DFT results

When a surface Ag atom (bonded to 9 Ag, and to Mo of the adsorbate; 0.2 Å below the adsorbate-free surface's top heavy atom) beside the adsorbed product of the step MoCl5 → MoCl4* + Cl* on bare Ag(111) surface (adsorbate coverage of 0.87 per nm²) is calculated with r²SCAN+rVV10 (remark: may be in another magnetic state; the product may have lower forms), the shortest bond length Ag-Ag is 2.74 Å, the longest bond length Ag-Ag is 2.92 Å and the bond length Ag-Mo (to the adsorbate) is 2.72 Å.